First-principles data

Calculations on a (110)-oriented tetragonal PtNi2CuAl4 surface in #99 (8.2 Å thick layer) with r2SCAN+rVV10 yield a surface energy of 1.65 J/m2.

Calculations on a (11-20)-oriented rhombohedral MgPb4S2Se3 surface in #160 (8.3 Å thick layer) with PBEsol (remark: doubtful: the cells may differ in a second way, such as a distortion that only some of them made, so their differences needn't come from the stated change) yield a surface energy of 0.35 J/m2.

Calculations on a (110)-oriented tetragonal Sr3CaS4 surface in #123 (8.8 Å thick layer) with MACE-MPA-0 (machine-learned potential) yield a surface energy of 0.40 J/m2.

With PET-OMat-S (machine-learned potential), we obtain for the (11-20) surface of CoAs2O6 in P-31m (9.6 Å film) (remark: not the ground state) a surface energy of 1.07 J/m2.

With HSE06, we obtain for a (11-20)-oriented rhombohedral Ti2NAs surface in #160 (6.3 Å thick layer) (remark: doubtful: it includes the strain energy of another functional's geometry) a surface energy of 1.89 J/m2.

Calculations on a (110)-oriented tetragonal HgZnTe2 surface in #122 (8.9 Å thick layer) with HSE12s (remark: doubtful: it includes the strain energy of another functional's geometry) yield a surface energy of 0.20 J/m2.

With PBEsol, we obtain for the (100) surface of CaMg2Cu2 in I4/mmm (4.2 Å film) a surface energy of 0.87 J/m2.

Calculations on a (010)-oriented monoclinic Ba4SbBr5 surface in #12 (7.4 Å thick layer) with r2SCAN yield a surface energy of 0.39 J/m2.

With PBEsol, we obtain for a (100)-oriented tetragonal Ni4Zn3Ge surface in #139 (9.6 Å thick layer) a surface energy of 1.62 J/m2.

Calculations on a (100)-oriented orthorhombic LaGa2Al4 surface in #65 (8.5 Å thick layer) with r2SCAN yield a surface energy of 0.89 J/m2.

With r2SCAN, we obtain for a (100)-oriented tetragonal Ca4PbTe5 surface in #139 (9.0 Å thick layer) a surface energy of 0.57 J/m2.

Calculations on a (110)-oriented tetragonal RuIr surface in #141 (8.1 Å thick layer) with PET-MAD-S 1.6 (machine-learned potential) yield a surface energy of 3.09 J/m2.